Ti2CN (No. 141), interstitial F (F_i), kick-out configuration with F on the N site, in equilibrium with 1 bar HF and 1 bar H2, provided no compound precipitates
functional: RPBE on rescaled r2SCAN geometries
remark: not checked against measurements; the lowest interstitial has a host atom off its site, which may take a high barrier to reach; in the undisturbed crystal it would dissolve less, bind to vacancies much more strongly and perhaps move faster
log₁₀ solubility of F (F/host atomic ratio) at 100 °C: -55.1
log₁₀ solubility of F (F/host atomic ratio) at 400 °C: -32.4
log₁₀ solubility of F (F/host atomic ratio) at 800 °C: -21.8